DFT results

formula & case & method & remark & result \\
\hline
O-loss channel forming SiCl$_{2}$⁻ in DEA to gaseous SiOCl$_{2}$ & - & B2GP-PLYP-D3(BJ)//ωB97X-D3(BJ) & not checked against measurements & thermodynamic threshold (T = 0 K) 4.30 eV \\
attack of aqueous OH⁻ that breaks the Si–Si bond of the Si cluster model SiH$_{3}$-SiH$_{3}$ & associative pathway, 3 additional explicit waters, etchant concentration 1 mol/L & r2SCAN-D4/SMD//B3LYP-D4 & this method missed its lab check & ΔG(separated reactants → product complex) at 25 °C -68.5 kJ mol⁻¹ \\
α-quartz SiO2(0001) with 9.7 geminal silanols per nm² & N atom (in NH; bonded to H, and to O and Si of the surface) of reacted NH (turned into H2NO (with OH from the slab, on Si)), coverage 0.70 per nm² & r2SCAN ΔSCF on r2SCAN+rVV10 geometries & its lab check passed, but had no case like this; other products may be lower & N 1s binding energy (referenced to the vacuum level of the adsorbate-free surface, calibrated to one measured line) 405.74 eV \\
amorphous In-Ga-Zn-O (In:Ga:Zn = 4:2:3) & O atom (bonded to 1 In, 2 Ga and 1 Zn; 2.77 Å from the defect) at interstitial H (charge +1; as a hydroxyl; nearest metals In at 2.7 Å, Ga at 2.7 Å, In at 2.8 Å, In at 2.8 Å and Ga at 3.2 Å) & LAK on r2SCAN geometries & such values missed their lab check; a learned potential made the glass & ¹⁷O NMR quadrupolar coupling parameter C_Q 3.40 MHz \\
Ru(0001), with a quarter layer of O in hcp hollows (2×2) & Cl atom (bonded to Mo; one of 2 alike) of intact adsorbed MoOCl4, coverage 0.99 per nm² & r2SCAN ΔSCF on r2SCAN+rVV10 geometries & its lab check passed, but had no case like this; at best metastable, as a reacted form is lower & Cl 2p3/2 core-level binding energy relative to E$_{F}$ (calibrated against one experimental peak) 197.50 eV \\
gas-phase dissociation SiMe2(NHtBu) → SiMe2 + NHtBu & - & ωB97M-V//ωB97X-D3(BJ) & not checked against measurements & bond cleavage energy at 0 K 3.06 eV \\
reaction SiN(C(CH3)(NCH3))(CH3)* → Me-amd* + Si* on Ru/Si-terminated CsCl-type RuSi(110) & Me-amd: N,N'-dimethylacetamidinate & rev-vdW-DF2 & not checked against measurements & Δ$_{r}$E for separately adsorbed species 0.09 eV \\
monoclinic gallium(III) oxide & nearest-neighbor $\mathrm{Be_{Ga}}$–$\mathrm{H_{i}}$ pair, charge +1, at a 4-fold site of Ga, C1 symmetry, atom: the defect's Be, with 4 O as neighbours & r²SCAN & a nearby empty level may soften the modes too much & largest eigenvalue of the on-site force-constant matrix (all other atoms held fixed) 17.6 eV/Å²; on-site force constant along the intermediate principal axis (all other atoms fixed) 10.5 eV/Å²; on-site force constant along the softest direction (all other atoms fixed) 7.31 eV/Å² \\
amorphous In-Ga-Zn-O (In:Ga:Zn = 1:3:6) & O atom (bonded to 2 Ga and 1 Zn; 3.73 Å from the defect) at an O vacancy (charge +2; the missing O was bonded to 1 Ga and 2 Zn; nearest metals Ga at 1.8 Å, Zn at 2.6 Å, Zn at 3.0 Å, Zn at 3.3 Å and Zn at 3.5 Å) & HSE06 on r2SCAN geometries & such values missed their lab check; a learned potential made the glass; includes a lasting rearrangement of the glass & ¹⁷O NMR quadrupolar coupling parameter C_Q 6.13 MHz \\
gaseous Ge(OEt) & name: ethoxogermanium & CCSD(T)//ωB97X-D3(BJ) & not checked against measurements & vertical IE 6.81 eV; first adiabatic ionization energy 6.37 eV; vertical electron affinity 0.52 eV; adiabatic EA 0.68 eV; anion vertical detachment energy 0.82 eV \\
asymmetric 48.9° grain boundary (1 -4 0)/(-10 -2 7) (Σ51) in CsCl-type RhAl & - & PBEsol + Landauer transport & the same calculation in r2SCAN missed its lab check on pure metals' clean boundaries & resistance-area product 4.05 fΩ m²; ⟨R⟩ for electrons impinging from the (1 $\bar{4}$ 0) grain 66.0 %; ⟨R⟩ for electrons impinging from the ($\bar{1}$0 $\bar{2}$ 7) grain 63.2 %; Landauer G/A 0.1595 ×10¹⁵ S/m² \\
gas-phase dissociative ionization e⁻ + Ru(allyl)Cl(CO)3 → RuCl(CO)3⁺ + allyl + 2 e⁻ & - & ωB97M-V//ωB97X-D3(BJ) & not checked against measurements & thermodynamic threshold (T = 0 K) 10.62 eV \\